First-principles data

## P2S3Ti3 (P-62m, #189), (0001) in-plane biaxial strain of -1.5%
PET-MAD-S 1.6 (machine-learned potential) results
strain-induced change in total energy: 8.819 meV atom⁻¹
half-trace of the in-plane stress tensor (compression negative): -5.691 GPa

## zincblende zinc(II) sulfide, uniaxial strain ∥ [111]: +0.8%
Stillinger-Weber (force field) results
strain-induced change in total energy: 0.251 meV atom⁻¹
longitudinal stress in uniaxial tension (+) or compression (−): 0.413 GPa

## S7SeZn8 (P3m1, #156), [0001] axis strained by +3%, remaining dimensions unchanged
PET-OMAD-S (machine-learned potential) results
strain-induced change in total energy: 7.297 meV atom⁻¹
longitudinal stress in uniaxial tension (+) or compression (−): 3.916 GPa

## Co3Cu (P-6m2, #187), +1.12% [1-100]/[0001] shear strain
MEAM (force field) results
strain-induced change in total energy: 0.296 meV atom⁻¹
shear stress τ: 0.749 GPa

## zinc-blende CdSe (F-43m), -1% uniaxial strain along [110]
bond-order (force field) results
strain-induced change in total energy: 0.632 meV atom⁻¹
longitudinal stress in uniaxial tension (+) or compression (−): -0.626 GPa

## FeCoNi (Amm2), +1.5% biaxial strain in the (001) plane
GGA-PBEsol results
remark: doubtful
strain-induced change in total energy: 4.276 meV atom⁻¹

## AlInSb2 (P-4m2, #115), [001] axis strained by +1.5%, remaining dimensions unchanged
DFT-LDA results
strain-induced change in total energy: 1.555 meV atom⁻¹
longitudinal stress in uniaxial tension (+) or compression (−): 1.080 GPa

## Ba3ZrTi2O9 (P4mm), -1.2% biaxial strain in the (001) plane
rigid-ion Morse (force field) results
remark: doubtful
strain-induced change in total energy: 3.725 meV atom⁻¹
half-trace of the in-plane stress tensor (compression negative): -3.783 GPa

## CaO6SrTi2 (I-42m, #121), (001) in-plane biaxial strain of -1.5%
optB88-vdW results
strain-induced change in total energy: 5.400 meV atom⁻¹
half-trace of the in-plane stress tensor (compression negative): -4.836 GPa

## PbSi6Sn (R3m, #160), (0001) in-plane biaxial strain of -1%
GFN1-xTB (tight binding) results
strain-induced change in total energy: 1.911 meV atom⁻¹
half-trace of the in-plane stress tensor (compression negative): -1.277 GPa

## S3SeW2 (Cm, #8), +2% biaxial strain in (100), no Poisson relaxation
GFN1-xTB (tight binding) results
strain-induced change in total energy: 9.872 meV atom⁻¹
half-trace of the in-plane stress tensor (compression negative): 4.379 GPa

## InGaSe2, sheet, +4% biaxial strain in its plane
SCAN results
remark: doubtful: the cell isn't fully relaxed
strain-induced change in total energy: 24.82 meV atom⁻¹
mean in-plane stress (σ_xx + σ_yy)/2 (negative in compression): 2.730 N/m